First-principles data

PBEsol run on Rb2KVO8 (space group I-42m) finished: elastic constant C33 = 47.16 GPa, elastic constant C44 = 12.69 GPa, Hill-averaged Poisson ratio = 0.315, polycrystalline longitudinal sound velocity = 3.863 km/s, polycrystalline shear wave velocity = 2.006 km/s, θD from elastic constants = 270.0 K
revPBE run on CdZn2 (space group P6/mmm) finished: elastic constant C33 = 65.90 GPa, elastic constant C44 = 2.64 GPa, Hill-averaged Poisson ratio = 0.406